Simulation summary

loss of one O atom from adsorbed MoOF$_{2}$ to the Mo(110) surface, leaving MoF$_{2}$* and O* / rev-vdW-DF2 (remark: this method puts whole depositions too far uphill) / reaction energy at infinite separation of the adsorbed species -0.71 eV
β-Ga$_{2}$O$_{3}$, S$_\text{i}$ migration, path: the lowest for long-range travel along one line, charge 0 / DFT-r2SCAN (remark: a rival form or path lies close; not checked against measurements) / energy barrier to migration with the cell volume changed hydrostatically by -1.5% 0.371 eV / energy barrier to migration with the cell volume changed hydrostatically by +1.5% 0.471 eV / diffusion barrier at -2% equibiaxial strain in the (001) plane 0.215 eV / diffusion barrier at +2% equibiaxial strain in the (001) plane 0.609 eV / diffusion barrier under uniaxial [100] loading, strain -1% 0.411 eV / diffusion barrier under uniaxial [100] loading, strain +1% 0.429 eV
orthorhombic TiSi$_{2}$ in Fddd, freestanding 1.7-nm-thick (001)-oriented thin film, lattice parameters ordered a < b < c, thickness 8 atomic layers, top face covered with an ordered layer of adsorbed hydrogen at 5.1 atoms/nm², [1$\bar{1}$0] transport at 300 K / DFT-r2SCAN (remark: not checked against measurements) / ballistic conductance per unit width G/W 9.44 G₀/nm / specific ballistic conductance G$_{b}$/A 0.429 ×10¹⁵ S/m² / ratio of ballistic conductance per cross-sectional area to that of the bulk 0.690 / σ/σ$_{bulk}$ in the constant relaxation time approximation with τ = τ$_{bulk}$ 0.434 / ballistic conductance normalised by that of the bare film for the same transport direction 0.922
diamond cubic Si, native Si interstitial, charge 0, atom: Si with 7 Si at 2.32 to 2.93 Å, part of the defect / r2SCAN ΔSCF (remark: such values missed their lab check; one k-point can split like atoms by about 0.3 eV; the frozen core may make Si's shifts 10 to 20% too large) / change in silicon 2p binding energy from its perfect-crystal value -0.03 eV / Si 2p initial-state CLS vs. defect-free bulk 0.23 eV / final-state contribution to the Si 2p core-level shift relative to the perfect crystal -0.26 eV
single chlorine atom adsorbed on the clean α-Al$_{2}$O$_{3}$(0001) surface, coverage of 0.73 × 10¹⁴ cm⁻² / r2SCAN+rVV10 (remark: the gap nearly closes, so it's sensitive to the cell and method) / Q$_{Bader}$(adsorbate), net -0.78 e / ΔE$_{vac}$ on adsorption 0.58 eV / unsigned net spin moment of the adsorbate by Hirshfeld population analysis 0.09 μB
titanium-doped ZrO$_{2}$ in the polar Pca2_1 phase, Ti on 6.25% of cation sites, (001) thin film under 0% epitaxial strain, equal biaxial, one Zr$_{30}$Ti$_{2}$O$_{64}$ SQS supercell, single-domain, Cartesian 1 along the longest lattice vector of the polar cell, 3 along +P with fluorite as the zero of polarization / DFT-r2SCAN (remark: not checked against measurements) / effective thin-film piezoelectric coefficient d$_{33}$,f (substrate-clamped, along the surface normal) -5.44 pm/V
the reaction AlH(CH3)2* → Al(CH3)2* + H* on Al-terminated θ-CuAl2(001) precovered with 2.2 acac per nm², 1.83 nm² cell, acac: acetylacetonate / harmonic transition-state theory on RPBE//rev-vdW-DF2 (remark: the layer has a lower arrangement that the search missed; the surface itself rearranges; counts from the reactant's rearranged layer) / log10(s$_{r}$) at 300 °C, with s$_{r}$ the reactive sticking coefficient without blocking by the layer -7.1
CH3C(CH2)CH3 adsorbed on Ru(0001) / r2SCAN+rVV10//rev-vdW-DF2 (remark: the same calculation in rev-vdW-DF2 missed its lab check) / E$_{ads}$ (negative if bound) -1.80 eV / ΔE$_{form}$ (ref. CH$_{4}$(g) and H$_{2}$(g)) 1.90 eV
orthorhombic ScSi in Cmcm, Si–vacancy pair on the Sc sublattice / RPBE + transition-state theory with r2SCAN vibrations (remark: the same calculation in r2SCAN missed its lab check on diffusion in compounds; its lowest form is 2 × Sc vacancy plus Si interstitial; a lower path may exist) / lg D of the migrating defect in the [100] direction (a axis), D in cm² s⁻¹, 300 °C -16.4
gas-phase dissociative ionization e⁻ + ZrCpBr → ZrBr⁺ + Cp + 2 e⁻ / ωB97M-V//ωB97X-D3(BJ) (remark: not checked against measurements) / thermochemical threshold at 0 K 11.50 eV
amorphous HfO2 with 6.7 OH per nm², reaction C5HF6O2* + H* → Hhfac at a full inhibitor layer of hexafluoroacetylacetone (enol) (bound by Hhfac + OH* → C5HO2F6* + H2O; 2.5 per nm²), 1.19 nm² cell / rev-vdW-DF2//r2SCAN+rVV10 (remark: r2SCAN+rVV10 missed its lab check on layers' densities and losses; one patch of a glass that a learned potential made) / activation energy 1.59 eV / energy of reaction to the adsorbed products 1.57 eV / ΔE$_{r}$ (gaseous product desorbed) 1.94 eV / by-product desorption energy 0.38 eV
amorphous mixed oxide of indium, gallium and zinc in the atomic proportions 2:1:1, O atom (neighbours Zn at 1.87 Å (which has 4 O), Ga at 1.95 Å (5 O), Zn at 2.07 Å (4 O), In at 2.28 Å (5 O); 2.17 Å from the defect) at an O vacancy (charge +2; the missing O was bonded to 1 In, 1 Ga and 2 Zn; nearest metals Zn at 1.9 Å, Ga at 2.0 Å, In at 2.0 Å, Zn at 2.7 Å and Zn at 3.7 Å) / DFT-r2SCAN (remark: such values missed their lab check; a learned potential made the glass; includes a lasting rearrangement of the glass) / ¹⁷O quadrupolar coupling constant C_Q -2.40 MHz / EFG asymmetry parameter η 0.35
α-quartz SiO2 in P3221, Sc on Si's site, charge +1, spin 1, about C1 symmetry, nucleus: O with 1 Si at 1.60 Å and 1 Sc at 1.90 Å, 2.75 Å from the atom with the most spin / DD-PBE0 on HSE06 geometries (remark: a lower, rearranged state exists) / isotropic ¹⁷O hyperfine constant A$_{iso}$ -9.26 MHz / ¹⁷O axial hyperfine parameter b with A∥ = a + 2b -2.00 MHz / electric quadrupole interaction constant eQV_zz/h of O-17 -2.49 MHz / N↑ − N↓ in the atom's Voronoi cell 0.023 electrons
orthorhombic (Pca2_1) Hf$_{0.5}$Zr$_{0.5}$O$_{2}$(001) ferroelectric capacitor with Mo(110) electrodes at zero bias, 8 cation planes thick, ordered alloy, bcc Mo strained to fit the film, abrupt single-domain model, polarization counted from cubic fluorite, with 1 O removed for each outermost cation at its top interface, polarized toward the top interface / PBEsol on r2SCAN+rVV10 geometries (remark: the same calculation in HSE06 missed its lab check) / n-type Schottky barrier with polarisation pointing away from the interface 1.22 eV / electron barrier height for polarization directed toward the interface 0.35 eV / Schottky barrier for holes Φ$_{Bp}$ (P away from the contact) 2.78 eV / hole barrier height for polarization directed toward the interface 3.65 eV
aqueous conversion of [Si(C6H4NO2)(OH)4]⁻ (octahedral, singlet, ligand bound by 1 carboxyl O and 1 ring N) to [SiO(C6H4NO2)(OH)2]⁻ (tetrahedral, singlet, ligand bound by 1 carboxyl O), balanced by liquid water; ligand, in any protonation state: picolinate / LC-ωPBE-D3(BJ)/SMD//B3LYP-D4 with no outer waters (remark: not checked against measurements) / standard Gibbs energy change at 25 °C 9.3 kJ mol⁻¹
reaction SiCl* + H* → HCl* + Si* on Co/Si-terminated CoSi(100) precovered with 16.2 Si per nm², simulation cell of 1.17 nm² in the surface plane / RPBE//rev-vdW-DF2 (remark: the barrier may be far too high, as the path may not begin at the reactant's lowest pose; the surface itself rearranges; the layer rearranges into a lower form than its reference; the layer is metastable; it binds differently on the clean surface) / ΔE$_{a}$,app (covered − clean), with gas-phase reference states 0.06 eV
gaseous Ta(NH2), name: amidotantalum / binary-encounter-Bethe (BEB) theory on Hartree-Fock orbitals with an ωB97M-V threshold (remark: not checked against measurements; its ionization threshold is unsure; Hartree-Fock's electronic state may differ from DFT's) / Maxwellian electron-impact ionization rate coefficient at T$_{e}$ = 2 eV 1.5e-15 m³/s / Maxwellian electron-impact ionization rate coefficient at T$_{e}$ = 3 eV 7e-15 m³/s / Maxwellian electron-impact ionization rate coefficient at T$_{e}$ = 5 eV 2.8e-14 m³/s / Maxwellian electron-impact ionization rate coefficient at T$_{e}$ = 10 eV 9.6e-14 m³/s
gaseous [WI5]2 / PBE0-D3(BJ) (remark: a ground state's spin is unsure) / smallest W-I interatomic distance, central atom to ligand 2.633 angstrom / max. W-I bond length (central atom to ligand) 2.856 angstrom / intrinsic atomic orbital charge on the central W 0.70 e / QTAIM atomic charge q(W) at the central atom 1.52 e / central atom–central atom distance 4.269 angstrom
amorphous InGaZnO4 (cooled at 3 K/ps), O atom (of a hydroxyl; neighbours Zn at 2.04 Å (which has 5 O), Ga at 2.06 Å (5 O), Zn at 2.15 Å (6 O); H at 0.972 Å; 0.97 Å from the defect) at interstitial H (charge -1; as a hydroxyl; nearest metals Zn at 2.5 Å, Zn at 2.6 Å, Ga at 2.7 Å, Zn at 2.8 Å and Ga at 3.2 Å) / LAK on r2SCAN geometries (remark: such values missed their lab check; a learned potential made the glass; metals trap two of the electrons, and in HSE06 such forms are almost never as stable as charge +1; includes a lasting rearrangement of the glass) / ¹⁷O quadrupolar coupling constant C_Q -6.80 MHz / EFG asymmetry parameter η 0.56
gaseous AsHPh, name: hydrido(phenyl)arsenic / binary-encounter-Bethe (BEB) theory on Hartree-Fock orbitals with an ωB97M-V threshold (remark: not checked against measurements) / total electron impact ionisation cross-section at 50 eV 15.8 Å² / total electron impact ionisation cross-section at 70 eV 16.5 Å² / total electron impact ionisation cross-section at 100 eV 15.8 Å² / total electron impact ionisation cross-section at 200 eV 12.3 Å² / total electron impact ionisation cross-section at 500 eV 7.08 Å² / total electron impact ionisation cross-section at 1000 eV 4.26 Å²
bare rutile TiO2(110), ordered monolayer of the thiol C18H38S (R-SH → RS* + H*, R = octadecyl, H* on a surface anion) / r2SCAN+rVV10 on rev-vdW-DF2 geometries (remark: this kind of calculation missed its lab check; sensitive to the slab's thickness; at one density or more, not every molecule is bonded to the surface; at one density or more, protons moved, so the layer isn't quite the equation's product) / surface density that minimises the energy per adsorbed molecule (2.61, 3.49 and 5.23 compared) 3.49 molecules/nm²
gas-phase dissociative electron attachment e⁻ + SiMe2(OSiH3) → SiMe2 + SiH3O⁻ / CCSD(T)//ωB97X-D3(BJ) (remark: not checked against measurements) / thermochemical threshold at 0 K 1.32 eV
2×1-reconstructed Si(001) with unrebonded SB steps, otherwise H-terminated, reaction Cl* + H* → HCl(g) (recombinative desorption) at two neighbouring atoms of a step's edge (Ge-Cl and Ge-H), 4.73 nm² slab cell / r2SCAN+rVV10 (remark: the saddle may be that of another motion) / ΔZPE‡ -0.04 eV
orthorhombic ordered Hf$_{0.5}$Zr$_{0.5}$O$_{2}$ in Cmmm, Ta-for-Zr substitution / DD-RSH-CAM (remark: spin-orbit coupling matters here, and is left out; less sure for a partly filled d or f shell; the carriers may be the host's own; a charge may not be stable; this method missed its lab check) / (0/−1) charge transition level above the VBM 5.92 eV / (0/−1) charge transition level below the CBM 0.53 eV
the gas-phase protolysis WOCl4 + N2H4 → WO(NH2NH)Cl3 + HCl / ωB97M-V//ωB97X-D3(BJ) / ratio of the Eckart tunneling-corrected to the uncorrected rate constant for the highest TS at 100 °C 1 / ratio of the Eckart tunneling-corrected to the uncorrected rate constant for the highest TS at 200 °C 1 / ratio of the Eckart tunneling-corrected to the uncorrected rate constant for the highest TS at 300 °C 1 / ratio of the Eckart tunneling-corrected to the uncorrected rate constant for the highest TS at 400 °C 1
gaseous AlF, 10 Pa in 100 Pa of N2 / unimolecular rate theory on CCSD(T)//PBE0-D3(BJ) (remark: the same calculation in ωB97M-V missed its lab check on main-group rates) / log10 of the upper limit to the total single-step unimolecular decomposition rate in s⁻¹ at 100 °C -86.1 / log10 of the upper limit to the total single-step unimolecular decomposition rate in s⁻¹ at 200 °C -66.5 / log10 of the upper limit to the total single-step unimolecular decomposition rate in s⁻¹ at 300 °C -53.7 / log10 of the upper limit to the total single-step unimolecular decomposition rate in s⁻¹ at 400 °C -44.7
OH-terminated wz-CoO(0001), 5.7 bridge-bonded OH per nm², a model for cobalt's native oxide, reaction HfCl4 → HfCl3* + Cl* at a full inhibitor layer of butanethiol (bound by BuSH + OH* → C4H9S* + H2O; 5.7 per nm²), less one molecule per cell,, lateral cell area: 1.40 nm² / HSE06-D3(BJ)//r2SCAN+rVV10 (remark: not checked against measurements; from a constrained structure, not a true saddle; the top may be a constrained point on the way into the layer) / ΔE$_{TS}$ (vs. separated reactants) 0.42 eV / TS energy on the inhibited surface relative to that on the uninhibited surface, each at its best site 3.39 eV
OAc-loss channel giving rearranged [Cu(OAc)]⁻ in gas-phase DEA to Cu(OAc)$_{2}$ / r2SCAN-D4//ωB97X-D3(BJ) (remark: not checked against measurements) / thermochemical threshold at 0 K 2.46 eV
a-ZrO$_{2}$/a-Al$_{2}$O$_{3}$ stack, Al atom (bonded to 3 O at 1.84 to 1.86 Å and 1 Zr at 3.18 Å; 1.6 Å from the defect's centre; 0.2 Å into the amorphous ZrO2 from the interface) at an O vacancy (charge 0; 1.7 Å into the amorphous ZrO2 from the interface) in a stack / DFT-HSE06 (remark: one small model of the interface) / ground-state IAO charge of Al 0.73 e
gas-phase dissociative ionization e⁻ + MoCpMe(CO) → MoCpMe⁺ + CO + 2 e⁻ / B2GP-PLYP-D3(BJ)//ωB97X-D3(BJ) (remark: not checked against measurements; a ground state's spin is unsure) / thermochemical threshold at 0 K 7.85 eV
amorphous mixed oxide of indium, gallium and zinc in the atomic proportions 1:1:2, O atom (bonded to 2 In and 2 Zn at 1.84 to 2.12 Å), pristine structure from quench run 2 / r2SCAN with semicore states (remark: such values missed their lab check; a learned potential made the glass) / ¹⁷O quadrupolar coupling constant C_Q 2.16 MHz
the Al vacancy on Al-terminated D023 Al3Zr(112), ideal cut, lowest-energy termination / RPBE + transition-state theory with r2SCAN vibrations (remark: the same calculation in r2SCAN missed its lab check on pure metals' adatoms) / log₁₀(D$_{∥}$ / cm² s⁻¹) of the defect at 300 °C, parallel to [$\bar{1}$10] -6.9 / log10 of the mass-transfer surface diffusivity δ$_{s}$·D$_{s}$ in cm^3/s along [$\bar{1}$10] at 100 °C, stoichiometric composition -33.1 / log10 of the mass-transfer surface diffusivity δ$_{s}$·D$_{s}$ in cm^3/s along [$\bar{1}$10] at 300 °C, stoichiometric composition -24.8 / log10 of the mass-transfer surface diffusivity δ$_{s}$·D$_{s}$ in cm^3/s along [$\bar{1}$10] at 400 °C, stoichiometric composition -22.5